{"compound": "WMnMg2O6", "space_group": "P2_1/c, no. 14", "method": "r2SCAN+U", "density of states effective mass for electrons [m_e]": 2.5, "300 K effective density of conduction-band states N_C [cm^-3]": 1e+20, "energy of the next same-spin conduction band above the lowest conduction band [eV]": 0.00, "m_h [m_e]": 5.9, "m*_DOS,h [m_e]": 9.4, "300 K effective density of valence-band states N_V [cm^-3]": 7.2e+20}
{"compound": "Ba8Sb5I", "space_group": "I-4, no. 82", "method": "r2SCAN+rVV10", "formation enthalpy [eV/atom]": -1.45}
{"compound": "Pd3Sc2Si5", "space_group": "Ibam, no. 72", "method": "r2SCAN", "ε_2^inter(0.5 eV)": 48, "ε_2^inter(0.75 eV)": 39, "ε_2^inter(1 eV)": 33, "ε_2^inter(1.25 eV)": 26, "ε_2^inter(1.5 eV)": 25, "ε_2^inter(2 eV)": 21}
{"compound": "Ru3Ti2Ge", "space_group": "Cmmm, no. 65", "method": "r2SCAN", "elastic constant C44 [GPa]": 118, "elastic constant C55 [GPa]": 113, "elastic constant C66 [GPa]": 154}